one Cr atom on free-standing graphene with a six-atom hole (one ring) whose 6 rim atoms are replaced by O, where it lands by r2SCAN+rVV10 (remark: this method missed its lab check) -> distance from the sheet's mid-plane 0.27 Å